With SevenNet-l3i5 (machine-learned potential), we obtain for Cr8N (P42/mnm) an energy of formation of -0.11 eV/atom.